When Ni2PtSn (P4/mmm) is calculated with r2SCAN, the ε$_2$^inter(0.5 eV) is 22, the ε$_2$^inter(0.75 eV) is 46, the ε$_2$^inter(1 eV) is 60, the ε$_2$^inter(1.25 eV) is 64, the ε$_2$^inter(1.5 eV) is 54 and the ε$_2$^inter(2 eV) is 28. When Y$_6$In$_2$ON (Fm$\bar{3}$m, cubic) is calculated with r2SCAN, the ε$_2$^inter(0.5 eV) is 4.1, the ε$_2$^inter(0.75 eV) is 2.4, the ε$_2$^inter(1 eV) is 11, the ε$_2$^inter(1.25 eV) is 12, the ε$_2$^inter(1.5 eV) is 19 and the ε$_2$^inter(2 eV) is 25. We ran r2SCAN on Ca$_2$Pt$_3$CuSi$_4$ (P$\bar{4}$m2, tetragonal) and found that its ε$_2$^inter(3 eV) is 6.5 and its ε$_2$^inter(5 eV) is 6.7. When HfTiNi2 (R-3m) is calculated with r2SCAN, the ε$_2$^inter(0.5 eV) is 76, the ε$_2$^inter(0.75 eV) is 57, the ε$_2$^inter(1 eV) is 29, the ε$_2$^inter(1.25 eV) is 34, the ε$_2$^inter(1.5 eV) is 23 and the ε$_2$^inter(2 eV) is 23. We ran r2SCAN on MgPtO2 (Cmmm) and found that its ε$_2$^inter(0.5 eV) is 4.1, its ε$_2$^inter(0.75 eV) is 7.9, its ε$_2$^inter(1 eV) is 12, its ε$_2$^inter(1.25 eV) is 8.9, its ε$_2$^inter(1.5 eV) is 5.0 and its ε$_2$^inter(2 eV) is 4.0. We ran r2SCAN on LaNiCuAl$_5$ (Imm2, orthorhombic) and found that its ε$_2$^inter(3 eV) is 17 and its ε$_2$^inter(5 eV) is 8.1. We ran r2SCAN on Zr$_6$SnTe (Pm$\bar{3}$, cubic) and found that its ε$_2$^inter(0.5 eV) is 87, its ε$_2$^inter(0.75 eV) is 50, its ε$_2$^inter(1 eV) is 34, its ε$_2$^inter(1.25 eV) is 30, its ε$_2$^inter(1.5 eV) is 20 and its ε$_2$^inter(2 eV) is 21. We ran r2SCAN on NdPtAl (Pnma, orthorhombic) and found that its ε$_2$^inter(3 eV) is 9.0 and its ε$_2$^inter(5 eV) is 8.7. We ran r2SCAN on Zr$_6$AuIn (P4/mmm, tetragonal) and found that its ε$_2$^inter(0.5 eV) is 68, its ε$_2$^inter(0.75 eV) is 64, its ε$_2$^inter(1 eV) is 51, its ε$_2$^inter(1.25 eV) is 41, its ε$_2$^inter(1.5 eV) is 33 and its ε$_2$^inter(2 eV) is 17. We ran r2SCAN on KCu$_4$Sb$_2$ (R$\bar{3}$m, rhombohedral) and found that its ε$_2$^inter(3 eV) is 11 and its ε$_2$^inter(5 eV) is 6.3. We ran r2SCAN on NiPd$_4$Au (Pmmm, orthorhombic) and found that its ε$_2$^inter(0.5 eV) is 82, its ε$_2$^inter(0.75 eV) is 67, its ε$_2$^inter(1 eV) is 47, its ε$_2$^inter(1.25 eV) is 32, its ε$_2$^inter(1.5 eV) is 26 and its ε$_2$^inter(2 eV) is 19. We ran r2SCAN on Y3Ni6Ga2 (Im-3m) and found that its ε$_2$^inter(3 eV) is 11 and its ε$_2$^inter(5 eV) is 6.9. When Ru2GaAs (P4/mmm) is calculated with r2SCAN, the ε$_2$^inter(0.5 eV) is 20, the ε$_2$^inter(0.75 eV) is 9.2, the ε$_2$^inter(1 eV) is 8.0, the ε$_2$^inter(1.25 eV) is 10, the ε$_2$^inter(1.5 eV) is 12 and the ε$_2$^inter(2 eV) is 16. We ran r2SCAN on TiNiB3 (Cmcm) and found that its ε$_2$^inter(0.5 eV) is 40, its ε$_2$^inter(0.75 eV) is 29, its ε$_2$^inter(1 eV) is 24, its ε$_2$^inter(1.25 eV) is 22, its ε$_2$^inter(1.5 eV) is 25 and its ε$_2$^inter(2 eV) is 23. We ran r2SCAN on SrCoAl$_4$ (Pmma, orthorhombic) and found that its ε$_2$^inter(0.5 eV) is 16, its ε$_2$^inter(0.75 eV) is 14, its ε$_2$^inter(1 eV) is 16, its ε$_2$^inter(1.25 eV) is 21, its ε$_2$^inter(1.5 eV) is 24 and its ε$_2$^inter(2 eV) is 25. We ran r2SCAN on Sr$_5$LaZn$_6$ (Cmmm, orthorhombic) and found that its ε$_2$^inter(0.5 eV) is 94, its ε$_2$^inter(0.75 eV) is 51, its ε$_2$^inter(1 eV) is 25, its ε$_2$^inter(1.25 eV) is 15, its ε$_2$^inter(1.5 eV) is 13 and its ε$_2$^inter(2 eV) is 13. When Ta$_4$InC$_3$ (P6$_3$/mmc, hexagonal) is calculated with r2SCAN, the ε$_2$^inter(3 eV) is 16 and the ε$_2$^inter(5 eV) is 10. We ran r2SCAN on TiTaMo (Cm, monoclinic) and found that its ε$_2$^inter(0.5 eV) is 112, its ε$_2$^inter(0.75 eV) is 75, its ε$_2$^inter(1 eV) is 53, its ε$_2$^inter(1.25 eV) is 37, its ε$_2$^inter(1.5 eV) is 29 and its ε$_2$^inter(2 eV) is 22. When TiMnCoRh (F$\bar{4}$3m, cubic) is calculated with r2SCAN, the ε$_2$^inter(0.5 eV) is 50, the ε$_2$^inter(0.75 eV) is 24, the ε$_2$^inter(1 eV) is 15, the ε$_2$^inter(1.25 eV) is 15, the ε$_2$^inter(1.5 eV) is 17 and the ε$_2$^inter(2 eV) is 33. We ran r2SCAN on LaCuAu (P$\bar{6}$m2, hexagonal) and found that its ε$_2$^inter(3 eV) is 8.4 and its ε$_2$^inter(5 eV) is 5.3. When Zr$_2$Zn$_2$C (R$\bar{3}$m, rhombohedral) is calculated with r2SCAN, the ε$_2$^inter(0.5 eV) is 30, the ε$_2$^inter(0.75 eV) is 30, the ε$_2$^inter(1 eV) is 32, the ε$_2$^inter(1.25 eV) is 35, the ε$_2$^inter(1.5 eV) is 43 and the ε$_2$^inter(2 eV) is 29. We ran r2SCAN on YPt (Cmcm) and found that its ε$_2$^inter(3 eV) is 13 and its ε$_2$^inter(5 eV) is 7.8. When TiPt2Cu (I4/mmm) is calculated with r2SCAN, the ε$_2$^inter(0.5 eV) is 3.7, the ε$_2$^inter(0.75 eV) is 7.3, the ε$_2$^inter(1 eV) is 15, the ε$_2$^inter(1.25 eV) is 27, the ε$_2$^inter(1.5 eV) is 30 and the ε$_2$^inter(2 eV) is 30. When RbKHgZnAs$_2$ (P3m1, trigonal) is calculated with r2SCAN+rVV10, the ε$_2$^inter(3 eV) is 9.3 and the ε$_2$^inter(5 eV) is 4.4. We ran r2SCAN on Pd$_6$GaTe (P4/mmm, tetragonal) and found that its ε$_2$^inter(0.5 eV) is 45, its ε$_2$^inter(0.75 eV) is 37, its ε$_2$^inter(1 eV) is 38, its ε$_2$^inter(1.25 eV) is 41, its ε$_2$^inter(1.5 eV) is 44 and its ε$_2$^inter(2 eV) is 32. We ran r2SCAN on ScFe$_6$Si$_6$ (P6/mmm, hexagonal) and found that its ε$_2$^inter(3 eV) is 14 and its ε$_2$^inter(5 eV) is 13. We ran r2SCAN on SrPd$_2$As$_2$ (P4/mmm, tetragonal) and found that its ε$_2$^inter(3 eV) is 6.5 and its ε$_2$^inter(5 eV) is 6.1. When CeAm$_2$N$_3$ (Immm, orthorhombic) is calculated with r2SCAN, the ε$_2$^inter(0.5 eV) is 31, the ε$_2$^inter(0.75 eV) is 21, the ε$_2$^inter(1 eV) is 21, the ε$_2$^inter(1.25 eV) is 12, the ε$_2$^inter(1.5 eV) is 7.8 and the ε$_2$^inter(2 eV) is 4.8. When MgNiPdIn (F$\bar{4}$3m, cubic) is calculated with r2SCAN, the ε$_2$^inter(3 eV) is 8.9 and the ε$_2$^inter(5 eV) is 6.8. When LaCoPN (P4/nmm, tetragonal) is calculated with r2SCAN, the ε$_2$^inter(0.5 eV) is 7.5, the ε$_2$^inter(0.75 eV) is 7.1, the ε$_2$^inter(1 eV) is 5.0, the ε$_2$^inter(1.25 eV) is 3.5, the ε$_2$^inter(1.5 eV) is 5.2 and the ε$_2$^inter(2 eV) is 3.8. We ran r2SCAN+rVV10 on Ba$_2$YS$_3$ (P$\bar{3}$m1, trigonal) and found that its ε$_2$^inter(0.5 eV) is 36, its ε$_2$^inter(0.75 eV) is 8.4, its ε$_2$^inter(1 eV) is 2.8, its ε$_2$^inter(1.25 eV) is 1.5, its ε$_2$^inter(1.5 eV) is 0.94 and its ε$_2$^inter(2 eV) is 0.39. When Ti6ON2 (P-31m) is calculated with r2SCAN, the ε$_2$^inter(0.5 eV) is 17, the ε$_2$^inter(0.75 eV) is 31, the ε$_2$^inter(1 eV) is 30, the ε$_2$^inter(1.25 eV) is 23, the ε$_2$^inter(1.5 eV) is 22 and the ε$_2$^inter(2 eV) is 21.